First-principles data

A Zr atom (bonded to 5 O at 2.05 to 2.18 Å and 1 N at 2.72 Å; 2.4 Å from the defect's centre; 2.7 Å into the amorphous ZrO2 from the electrode's outer plane) at an O vacancy (1.9 Å into the amorphous ZrO2 from the electrode's outer plane) in a stack of metal-insulator-metal stack (amorphous ZrO$_{2}$, TiN(001) electrodes, O excess of 5.2 atoms/nm²) was studied in LAK ΔSCF on r²SCAN geometries (remark: atoms' shifts narrowly missed their lab check; one small model of the interface; a lower structure may be missing; a final state screened by an electron from the metal, up to 1 eV under the poorly screened one; the oxide's binding energies are probably too high), where its difference of the Zr 3d binding energy from that of gaseous ZrF4 (the solid's counted from the Fermi level, and the gas's from the vacuum level) equals -9.38 eV.